Computed values

Ag3Au2Sc2 (C2/m) by PET-MAD-S 1.6 (machine-learned potential) => G_VRH 33.84 GPa, VRH-averaged elastic modulus E 90.55 GPa, Poisson's ratio (Voigt–Reuss–Hill average) 0.338, vL (polycrystal) 3.628 km/s, polycrystalline transverse sound velocity 1.795 km/s, Debye temperature from elastic wave velocities 227.9 K
TiY4N5 (I4/m) by r2SCAN => E_f -1.9 eV per atom